Calculated properties

At the r²SCAN level, AlN (P63mc) with Te on 1.39% of the N sites (6.7×10²⁰ cm⁻³) (periodic array of neutral dopants, at the undoped r2SCAN lattice, site symmetry m) (remark: not checked against measurements) shows an average bond length around Te of 2.433 Å, a shortest Te nearest-neighbor distance of 2.403 Å, a maximum nearest-neighbour distance of Te of 2.467 Å, a displacement of the Te atom from its ideal lattice site of 0.13 Å, a total spin moment per impurity of 1 μ_B and an average bond length of the replaced host atom before doping of 1.891 Å. According to r²SCAN, AlSb (F-43m) with Te on 1.56% of the Sb sites (2.7×10²⁰ cm⁻³) (periodic array of neutral dopants, at the undoped r2SCAN+rVV10 lattice, site symmetry -43m) (remark: not checked against measurements) has an average bond length around Te of 2.760 Å, a displacement of the Te atom from its ideal lattice site of 0.00 Å and an average bond length of the replaced host atom before doping of 2.667 Å.